Calculated properties

1. RuS2 [Pnnm]: DFT (PBEsol) electron effective mass 0.45 m₀
2. MgV2O2F8 [C2/m], biaxially strained by -2% in the (001) plane: rev-vdW-DF2 mean atomic volume 13.9 Å³/atom
3. BSb [P4_2/mnm], [110]–[001] shear strain: +3.6%: PBEsol+D3(BJ) electron effective mass 0.35 m₀
4. CrMn2 [Fd-3m]: MS2 formation enthalpy 0.30 eV/atom
5. TaFe6Ga [P4/mmm], uniaxial strain ε = -3% along [001]: PBEsol+DMFT largest persistent d-electron local moment in the paramagnet 1.703 μ_B, largest instantaneous d-shell magnetic moment 2.251 μ_B
6. Sc4InSeS2 [P2/m]: hybrid DFT (HSE06) N(E) within ~0.2 eV of E_F 0.397 states/eV per atom
7. CoPt4Fe3 [I4/mmm]: DFT (r2SCAN) (remark: not the ground state) N(E) within ~0.4 eV of E_F 0.579 states/eV per atom, spin polarization around the Fermi energy -35.45 %, G_VRH 89.17 GPa, aggregate Young's modulus Y (VRH) 235.1 GPa, highest Gamma-point phonon wavenumber of the calculated cell 264.4 cm^-1, highest spin moment of any atom 3.415 μ_B
8. Y3ScO6 [R-3], uniaxial strain ε = +1.5% along [0001]: hybrid DFT (HSE06) mean atomic volume 14.1 Å³/atom
9. NbCrPt6 [P4/mmm]: r²SCAN+SOC N(E) within ~0.2 eV of E_F 0.679 states/eV per atom, highest spin moment of any atom 3.509 μ_B, maximum on-site orbital magnetic moment (absolute value) 0.065 μ_B
10. Pb3VN3 [Cmcm]: PET-OMat-S (machine-learned potential) mean atomic volume 19.5 Å³/atom
11. Mn2NiMoO6 [R3], under 8 GPa pressure: DFT (r2SCAN) (remark: doubtful) mean atomic volume 9.9 Å³/atom
12. Ru4NiAl3 [P4/mmm]: PBEsol+DMFT theoretical VBM–CBM gap 0.00 eV